crystal & symmetry & case & measured & method & result \\
\hline
SrSn2O3 & P21/c & - & - & r2SCAN & D_calc 4.93 g/cm^3; formation energy with respect to competing phases 83 meV atom⁻¹; atomisation energy per atom 4.76 eV per atom \\
K2Zn3SiAs4 & C222, No. 21 & - & - & HSE06 & calculated minimum direct band gap 0.97 eV \\
TbBS3 & Pna21 & - & - & r2SCAN & r2SCAN phonon thermal conductivity in the a direction at room temperature from Boltzmann transport theory 2.22 W m-1 K-1; BTE-calculated b-direction phonon thermal conductivity κ_ph at room temperature in r2SCAN 1.74 W m-1 K-1; lattice contribution to the c-axis thermal conductivity at room temperature from Boltzmann transport theory at the r2SCAN level 2.15 W m-1 K-1; mean free path above which phonons carry half of the heat at room temperature (Boltzmann transport, r²SCAN) 37.6 nm; mean κ_lat at room temperature with no phonon–isotope scattering (r2SCAN phonon BTE) 2.05 W m-1 K-1; four-phonon contribution to the total scattering rate of heat-carrying phonons at room temperature (BTE, r2SCAN) 5.0 % \\
Ag2BeSiTe4 & I-42m, No. 121 & - & - & HSEsol & calculated band gap 0.82 eV \\
Y2Zn15Ga2 & R-3m & (0001) surface & - & r2SCAN & surface energy σ 1.15 J/m² \\
TlIn2GaTe4 & I222, No. 23 & - & - & r2SCAN & ε_∞ 11.89; frequency of the lowest-lying optic mode at the zone centre -20 cm⁻¹; ω_max(Γ) with LO–TO splitting 209 cm⁻¹ \\
ZnBeTe2 & I-42d, No. 122 & temperature: 600, bands: hse06, carriers: electrons, doping: 19 & - & perturbation theory (r²SCAN) & ε_∞ used in AMSET 7.4 \\
chalcopyrite AgGaSe2 & I-42d & - & size of the birefringence 0.0328 (ne < no), refractive index 2.57 (chalcopyrite) & r²SCAN with independent particles and HSE06's gap, at long wavelengths & zero-frequency birefringence at the independent-particle level 0.031; index of refraction n(λ → ∞) at the independent-particle level 2.67 \\
Li2SnSe3 (001) & Cc, No. 9 & - & - & r2SCAN & surface energy σ 0.45 J/m² \\
chalcopyrite CdSnP2 & I-42d & - & refractive index 3.1 (chalcopyrite, at 1600 nm) & HSE06, on the structure from r²SCAN, of the electrons alone, at long wavelengths & optical birefringence from the HSE06 hybrid functional 0.039; index of refraction calculated with HSE06 3.120 \\
GdRuGa3 & Pm-3m, No. 221 & - & - & r²SCAN+rVV10 & D_calc 8.93 g/cm^3; formation energy with respect to competing phases 17 meV atom⁻¹; atomisation energy per atom 4.63 eV per atom; DOS(E_F) 0.34 per eV per atom \\
Tl2Pd3Se4 & Fmmm, No. 69 & - & - & r2SCAN & magnetic moment 0.00 μ_B/atom \\
V8Sn & R-3 & spin-orbit: if heavy & - & the Boltzmann equation for a metal (on r²SCAN's electron-phonon coupling, with PBEsol's spin-orbit correction) & intrinsic (phonon-limited) resistivity ρ_e-ph at room temperature (r²SCAN plus SOC correction, if any) 159.49 μΩ-cm; r2SCAN electron-phonon resistivity at room temperature in the lowest-resistivity direction, including any SOC correction 130.99 μΩ-cm; ratio of worst-direction to best-direction resistivity in r2SCAN, after any SOC correction 1.37; electron λ_mfp (300 K, r2SCAN, any SOC correction applied) 1.0 nm; Drude relaxation time at room temperature (r2SCAN, with any spin-orbit correction) 4.9 fs; electrical resistivity of a square nanowire 8 nm wide at room temperature (r2SCAN, with any SOC correction) 143.4 μΩ-cm \\
Li2Tl2GeTe4 & Fmm2, No. 42 & - & - & PBEsol, with the gap widened to HSE06's & ε_∞ (scissor-corrected to the HSE06 gap) 10.7; static relative permittivity ε_r with the bandgap opened to match HSE06 39.8 \\
Bi2SeS2 & R-3m, No. 166 & - & - & r2SCAN & calculated Kane energy E_P of the lowest direct interband transition 0.16 eV \\
MgTi3N4 & Cmmm, No. 65 & - & - & PBEsol with the coupling to phonons & electronic heat capacity coefficient γ_el 8.76 mJ/(mol K²) \\